Simulation summary

With DFT (PBEsol), we obtain for orthorhombic SrCuO2 (uniaxially strained by -1.2% along [001]) a V/N of 14 Å3/atom.

With TPSS, we obtain for Hf2PdAs4 [P-4m2] (+2.25% shear strain between [110] and [001]) a density of states N(E) averaged over approximately E_F ± 0.2 eV of 0.350 states/eV per atom.

Calculations on Al2SeSCl2 [Pm] (uniaxial ε_[010] = +2.4%, ε_⊥ = 0) with TASK yield a direction-averaged hole mass m_h (harmonic mean) of 2.178 m₀ and a median energy of optical transitions of 9.647 eV.

Calculations on SnS2 [P4_2/nmc] with rVV10 yield a V/N of 26 Å3/atom.

With r2SCAN+rVV10, we obtain for Ti6AlSnC2 [Fm-3m] a density of states N(E) averaged over approximately E_F ± 0.2 eV of 0.690 states/eV per atom.

Calculations on Cd3CaO4 [Cmmm] with MACE-MPA-0 (machine-learned potential) yield a polycrystalline shear modulus in the Voigt-Reuss-Hill approximation of 44.68 GPa, a Young's modulus (Voigt–Reuss–Hill average) of 118.5 GPa, a ν (Hill average) of 0.326, a longitudinal sound speed in the polycrystalline material of 5.087 km s⁻¹, a transverse wave speed c_T in a polycrystalline solid of 2.583 km s⁻¹ and a Debye temperature (elastic) of 360.4 K.

With SevenNet-l3i5 (machine-learned potential), we obtain for CoCN2 [P63/mmc] a V/N of 10 Å3/atom.

With DFT (PBEsol), we obtain for PtPdGe2Si2 [R-3m] a density of states N(E) averaged over approximately E_F ± 0.2 eV of 0.361 states/eV per atom.

Calculations on LiHfNO [Pmmn] with TASK yield a calculated minimum direct band gap of 3.060 eV.

With HSE06 hybrid DFT, we obtain for Pd2CuSn [P4/mmm] (under 2 GPa pressure) a density of states N(E) averaged over approximately E_F ± 0.2 eV of 0.336 states/eV per atom and an average v_F of 8.291 10⁵ m/s.

With r2SCAN meta-GGA, we obtain for SrPd2CdAl [I-4m2] a density of states N(E) averaged over approximately E_F ± 0.2 eV of 0.424 states/eV per atom, a polycrystalline shear modulus in the Voigt-Reuss-Hill approximation of 20.29 GPa, a Young's modulus (Voigt–Reuss–Hill average) of 55.85 GPa, a c11 of 96.54 GPa, a c12 of 51.37 GPa and a c13 of 70.47 GPa.

Calculations on Pt2Ir3Al5 [P4/mmm] with MACE-MPA-0 (machine-learned potential) (remark: without LO-TO splitting) yield a top zone-centre optical mode of 362 1/cm.

Calculations on CoTe [I4/m] with r2SCAN meta-GGA yield a bulk modulus B_0 of 98 GPa.

With HSE06+D3, we obtain for C8O4Te2 [Pnnm] ((001) in-plane biaxial strain of +3%) a calculated minimum direct band gap of 1.744 eV.

With PBEsol+D3(BJ), we obtain for MgCd3Zn2Se6 [Cm] ((001) in-plane biaxial strain of -1.5%) a calculated minimum direct band gap of 0.990 eV.

Calculations on a sheet of NiO (on the lattice of SnO) with DFT (PBEsol) (remark: doubtful) yield a density of states N(E) averaged over approximately E_F ± 0.2 eV of 1.060 states/eV per atom and a maximum atom-resolved spin moment of 0.562 μB.

Calculations on TaZr3SnO10 [R3m] with r2SCAN meta-GGA yield a formation enthalpy of -3.1 eV atom⁻¹.

With r2SCAN+D3(BJ), we obtain for KAg2PS4 [I-42m] a formation enthalpy of -0.7 eV atom⁻¹.

With r2SCAN meta-GGA, we obtain for Sc4InAl2N7 [R-3m] (under 1.5 GPa pressure) a V/N of 11 Å3/atom.

Calculations on Hf2MoTiO8 [C222] with HSE06 hybrid DFT yield a magnetic moment per atom of 0.2 μB/atom.

Calculations on 1:2 ordered perovskite Ba3MgTa2O9 with WC yield a calculated minimum direct band gap of 3.528 eV.

With SevenNet-0 (machine-learned potential), we obtain for Ba6InBiSb [P-6] a frequency of the lowest Γ-point optical mode (negative values denote imaginary frequencies) of 29.07 1/cm.

Calculations on Na2LiNiH6 [Fm-3m] (under 3 GPa pressure) with r2SCAN meta-GGA yield a V/N of 8 Å3/atom.

Calculations on Cs2Rb2HgSb2 [R-3m] with r2SCAN meta-GGA yield a V/N of 53 Å3/atom.

Calculations on LuInH4F2 [I4/mmm] with r2SCAN meta-GGA yield a formation enthalpy of -1.2 eV atom⁻¹.

Calculations on Co5PdNi2 [R3m] with EAM (force field) yield a polycrystalline shear modulus in the Voigt-Reuss-Hill approximation of 61.34 GPa, a Young's modulus (Voigt–Reuss–Hill average) of 164.7 GPa, a c11 of 278.0 GPa, a c12 of 131.4 GPa, a c13 of 111.9 GPa and a c33 of 300.2 GPa.

With OFR2, we obtain for InYS2 [Cmme] a density of states N(E) averaged over approximately E_F ± 0.4 eV of 0.160 states/eV per atom.

Calculations on Zr2PtNiSi4 [Pm] with DFT (PBEsol) yield a density of states N(E) averaged over approximately E_F ± 0.2 eV of 0.536 states/eV per atom.

With WC, we obtain for a two-dimensional structure of W3NbS7Se (remark: doubtful) an E_vac − E_F of 5.7 eV.

With EAM (force field), we obtain for W2CoAg [Pmm2] a frequency of the lowest Γ-point optical mode (negative values denote imaginary frequencies) of -42.68 1/cm.

Calculations on LaYAsSb [R3m] with HISS yield a calculated bandgap energy of 0.0 eV.

Calculations on NbIr3 [P6_3/mmc] with PET-OMAD-S (machine-learned potential) yield a formation enthalpy of -0.6 eV atom⁻¹.